DFT results

With rev-vdW-DF2, we obtain for the reaction ZrI4* + AlCl3* → AlCl3I* + ZrI3* on Al-terminated D023-ZrAl3(110) a Zr-I distance in the transition state (breaking bond) of 4.83 Å, a I-Al distance in the transition state (forming bond) of 3.06 Å, a magnitude of the transition state's imaginary frequency (rigid slab) of 42 cm-1, a net Bader charge on the adsorbate in the transition state of -2.27 e and a zero-point correction to the forward barrier of -0.01 eV.